| Formula | Space group | Functional | Bulk modulus [GPa] |
|---|---|---|---|
| magnesium lithium phosphide (MgLiP) | #129 | HSE06 hybrid DFT | 62 |